Formula & Symmetry & Case & Method & Remark & Highest optical phonon frequency at Γ [cm⁻¹] \\
\hline
Sn$_{3}$S$_{2}$Se$_{4}$ & P$\bar{3}$m1, no. 164 & (0001)-plane biaxial strain: +4.5%, cell clamped out of plane & PET-OMAD-S+D3(BJ) (machine-learned potential) & doubtful: it relaxed to a cell whose proportions differ from the given one's by over 8%; without LO-TO splitting & 281 \\
AuBiOSe & Cmme & on the lattice of AuBiOS & r2SCAN meta-GGA & without LO-TO splitting & 421 \\
Ga2AlPSb2 & P3m1 & -2% biaxial strain in the (10-10) plane & PET-OMat-S (machine-learned potential) & without LO-TO splitting & 345 \\
Pd$_{2}$CoSi$_{6}$ & P$\bar{3}$m1, no. 164 & - & GGA-PBEsol & without LO-TO splitting & 386 \\
alpha-ThSi2-type LaGe$_{2}$ & I4$_{1}$/amd, no. 141 & - & HSEsol & without LO-TO splitting & 226 \\
VPt & P4/mmm & - & GGA-PBEsol & without LO-TO splitting & 230 \\
TiNb2Si2C5 & P3m1 & - & HSEsol & without LO-TO splitting & 818 \\
B4PAsSb2 & R3m & - & PET-OMAD-S (machine-learned potential) & without LO-TO splitting & 752 \\